First-principles data

We ran r2SCAN+rVV10 on the (10-12) facet of hexagonal Rh2SiY in P6_3/mmc, No. 194 and found that its surface energy per unit area is 2.1 J/m^2.

We ran DFT (LDA) on monoclinic B3Pd16 in C2/c, No. 15 and found that its ΔHf is -0.2 eV atom⁻¹.

When rhombohedral AlMg8O32Sc15 in R-3m, No. 166 is calculated with PBE0 (remark: without LO-TO splitting), the ω_max(Γ) is 660 cm-1.

We ran DFT-r2SCAN on the (210) facet of sulvanite-type copper tantalum selenide and found that its surface energy per unit area is 0.6 J/m^2.

We ran DFT-r2SCAN on the (111) surface of HfIr3 in Pm-3m and found that its adsorption energy of H2O calculated with the r²SCAN functional is -0.95 eV, its adsorption energy of NH3 calculated with the r²SCAN functional is -1.23 eV and its H2O adsorption energy minus NH3 adsorption energy with the r2SCAN meta-GGA functional is 0.273 eV.

When the (201) facet of tetragonal F32Hg7PbRb16 in P4/mmm, No. 123 is calculated with DFT-r2SCAN (remark: perhaps lowered by a distortion), the surface energy per unit area is 0.2 J/m^2.

We ran DFT-r2SCAN on rhombohedral Ni9Ti2Zr in R-3m, No. 166 and found that its average volume per atom is 12 Å³/atom.

We ran r2SCAN+U ΔSCF, scaled to measurement on orthorhombic I2OSr2 in Ibam, No. 72 and found that its estimated position of the lowest-energy 4f–5d absorption of trivalent cerium is 2.96 eV.

We ran r2SCAN+rVV10 on triclinic CuGa11Se30 in P1, No. 1 and found that its ΔHf is -0.4 eV atom⁻¹.

When monoclinic Ca7CdGe16O40 in Cm, No. 8 is calculated with r2SCANh, the computed energy gap including spin-orbit interaction is 4.64 eV, the theoretical density is 5.30 g/cc and the energy relative to competing phases is 1 meV/atom.

When orthorhombic RhZnZr in Cmcm, No. 63 is calculated with DFT-r2SCAN, the average volume per atom is 17 Å³/atom.

We ran DFT-r2SCAN on cubic GeV7 in Im-3m, No. 229 and found that its theoretical density is 6.73 g/cc, its energy relative to competing phases is 28 meV/atom, its cohesive energy of the solid is 4.75 eV atom⁻¹ and its density of states at the Fermi energy is 0.86 per eV per atom.

When the (010) facet of orthorhombic ordered CdTe0.25Se0.75 in Pmm2, No. 25 is calculated with DFT-r2SCAN (remark: on (010), next to Cd and Se), the E_ads(dissociated H2, adjacent fragments, r2SCAN) is 0.51 eV.

We ran DFT-PBEsol on Ta3AsTe3 in P63/m and found that its net spin moment is 0.0 Bohr magnetons per atom.

When the (110) facet of orthorhombic AgCdInSe3 in C222_1, No. 20 (slab: large) is calculated with the study of adsorption in HSE06 (starting from r2SCAN+rVV10's structures) (remark: at this coverage), the ΔE_H* (HSE06) is 1.59 eV.

We ran DFT-r2SCAN on the (102) surface of InGaO2 in Pbca and found that its surface energy per unit area is 0.6 J/m^2.